Calculations on Nb₂IrRh in P4/mmm, #123 with WC yield a DOS near EF (about ±0.2 eV) of 0.788 states/eV per atom and an avg. Fermi velocity vF of 5.199 10⁵ m/s.

Calculations on AuHg₂BSe₂S₂ in Pmn2₁, #31 with HSE06 yield a formation enthalpy of -0.19 eV/atom.

Calculations on A15 V₃Ir (+1.2% biaxial strain in the (111) plane) with PET-OMAD-S (machine-learned potential) (remark: without LO-TO splitting) yield an ω_max(Γ) of 308 cm^-1.

Calculations on Nb₂PtAl₃ in Cmmm, #65 (-1% biaxial strain in the (001) plane) with PET-OMAD-S (machine-learned potential) (remark: without LO-TO splitting) yield an ω_max(Γ) of 349 cm^-1.